Calculated properties

- Na3Ag3W2O6F6 (R-3): DD-r²SCANH with spin-orbit coupling computed electronic band gap 5.35 eV
- ZrTi4N(001) (C2/c): r2SCAN surface energy σ 2.35 J/m²